transition-state theory on HSE06-D3(BJ)//r2SCAN+rVV10 run on LaF3(0001), ligand transfer F* + Al(CH3)2(OCH3) → OCH3* + AlF(CH3)2, which hands OCH3 to a top La atom (originally bonded to 9 F), cell area 1.33 nm² (remark: r2SCAN+rVV10 missed its lab check on barriers; a higher saddle may lie on the way; a lower path may exist; other bonds change too; the products lie above the transition state) finished: base-10 logarithm of the forward rate constant in s⁻¹ at 150 °C, with the adsorbed state as the initial state = -2.8, base-10 logarithm of the forward rate constant in s⁻¹ at 250 °C, with the adsorbed state as the initial state = 0.1, base-10 logarithm of the forward rate constant in s⁻¹ at 350 °C, with the adsorbed state as the initial state = 2.0
transition-state theory on HSE06-D3(BJ)//r2SCAN+rVV10 with a ωB97M-V cluster correction run on Ge(111), with one H on each top Ge atom, etch step (*Ge)SiHCl2 → *GeH + SiCl2(g) (SiCl2 leaving), 1.25 nm² cell (remark: r2SCAN+rVV10 missed its lab check on barriers) finished: log (base 10) of the elementary rate constant for barrier crossing, in 1/s, at a temperature of 25 °C = -23.7, log (base 10) of the elementary rate constant for barrier crossing, in 1/s, at a temperature of 250 °C = -7.9, log (base 10) of the elementary rate constant for barrier crossing, in 1/s, at a temperature of 600 °C = 0.6
transition-state theory on rev-vdW-DF2//r2SCAN+rVV10 run on clean Si(001)-2×1 with +1.5% in-plane biaxial strain, reaction Sn (adatom) + Si (top layer) → Sn (top layer) + Si (adatom) (an adatom's exchange into the top layer), surface supercell of 2.44 nm² (remark: not checked against measurements; a higher saddle may lie on the way; its electronic state is in doubt) finished: log10 of k in 1/s for the activated step at a temperature of 400 °C = 4.4, log10 of k in 1/s for the activated step at a temperature of 600 °C = 6.3, log10 of k in 1/s for the activated step at a temperature of 800 °C = 7.5, log10 of k in 1/s for the activated step at a temperature of 1000 °C = 8.3
transition-state theory on RPBE//r2SCAN+rVV10 run on clean Si(001)-2×1, strained by +3.0% in its plane, reaction In (second layer) + Si (top layer) → In (top layer) + Si (second layer) (direct exchange between the top two layers; the two bonded atoms swap places directly, with no adatom or vacancy to help), 2.51 nm² cell (remark: not checked against measurements; a bare dimer is flat rather than buckled in some state; its electronic state is in doubt; on this stretched face a flat dimer may be lower) finished: log10 of k in 1/s for the activated step at a temperature of 400 °C = 7.3, log10 of k in 1/s for the activated step at a temperature of 600 °C = 8.7, log10 of k in 1/s for the activated step at a temperature of 800 °C = 9.6, log10 of k in 1/s for the activated step at a temperature of 1000 °C = 10.2
transition-state theory on rev-vdW-DF2//r2SCAN+rVV10 run on α-cristobalite SiO2(101) with 4.9 single silanols per nm², reaction O-H* + B(NMe2)3 → O-B(NMe2)2* + HNMe2 (first ligand exchange), 1.63 nm² cell (remark: r2SCAN+rVV10 missed its lab check on barriers; a lower path may exist) finished: log_10 k(100 °C) for barrier crossing by the adsorbed reactant (k in s⁻¹) = 5.1, log_10 k(200 °C) for barrier crossing by the adsorbed reactant (k in s⁻¹) = 6.6, log_10 k(300 °C) for barrier crossing by the adsorbed reactant (k in s⁻¹) = 7.6, log_10 k(400 °C) for barrier crossing by the adsorbed reactant (k in s⁻¹) = 8.3
transition-state theory on RPBE//r2SCAN+rVV10 run on otherwise H-passivated Si(001)-2×1 surface, reaction P(SiH3)3(g) → P(SiH3)2* + SiH3* (dissociative adsorption) at neighbouring atoms of two dimers in one row (bare Si and bare Si), surface supercell of 2.36 nm² (remark: r2SCAN+rVV10 missed its lab check on barriers; a lower path may exist) finished: base-10 logarithm of the rate constant (s⁻¹) at 400 °C, with the adsorbed state as the initial state = 11.5, base-10 logarithm of the rate constant (s⁻¹) at 600 °C, with the adsorbed state as the initial state = 11.8, base-10 logarithm of the rate constant (s⁻¹) at 800 °C, with the adsorbed state as the initial state = 11.9, base-10 logarithm of the rate constant (s⁻¹) at 1000 °C, with the adsorbed state as the initial state = 12.1
transition-state theory on rev-vdW-DF2//r2SCAN+rVV10 run on bare bixbyite Sc2O3(111) surface, ligand transfer O* + SF4 → O-SF3* + F*, which hands F to a top Sc atom (originally bonded to 5 O), cell area 1.67 nm² (remark: not checked against measurements; a barrierless path may exist; the ligand ends on another atom) finished: base-10 logarithm of the forward rate constant in s⁻¹ at 150 °C, with the adsorbed state as the initial state = 12.0
transition-state theory on ωB97M-V//r2SCAN+rVV10 run on (010)-oriented β-Ga2O3 with a hydroxylated surface, 5.8 terminal and 5.8 bridge-bonded OH per nm², reaction O-GaEt2* + O3 → O-GaEt(CH2CH2-OOOH)* (oxidant's insertion; following O-H* + GaEt3 → O-GaEt2* + C2H6; the grafted Ga is bonded to one O and one OH of the surface), surface supercell of 1.37 nm² (remark: not checked against measurements; a higher saddle may lie on the way; a lower path may exist; an electron probably moves on adsorption; one determinant describes ozone poorly; the surface has already gained unpaired spins) finished: base-10 logarithm of the rate constant (s⁻¹) at 100 °C, with the adsorbed state as the initial state = -9.9, base-10 logarithm of the rate constant (s⁻¹) at 200 °C, with the adsorbed state as the initial state = -5.1, base-10 logarithm of the rate constant (s⁻¹) at 300 °C, with the adsorbed state as the initial state = -2.0, base-10 logarithm of the rate constant (s⁻¹) at 400 °C, with the adsorbed state as the initial state = 0.1